With DFT (r2SCAN), we obtain for the (100) surface of rock-salt MgSe (Fm-3m) an ionisation potential from a semi-local functional of 5.43 eV and an electron affinity χ from a semilocal functional of 2.95 eV.

With DFT (r2SCAN), we obtain for AlTa2O6 (1 1 0) (P4_2/mnm) (against: water) an ionisation potential from a semi-local functional of 4.27 eV and an electron affinity χ from a semilocal functional of 3.55 eV.